Computed values

crystal & system & theory & remark & incremental reaction energy per added molecule (2.59 → 3.24 nm⁻², negative if exothermic) [eV] & incremental reaction energy per added molecule (3.24 → 4.32 nm⁻², negative if exothermic) [eV] \\
\hline
bare (10$\bar{1}$0) surface of AlN & ordered monolayer of the thiol C6H6S (R-SH → RS* + H*, R = phenyl, H* on a surface anion) & optB88-vdW on rev-vdW-DF2 geometries & not checked against measurements; a small difference, which magnifies errors & -3.0 & -3.0 \\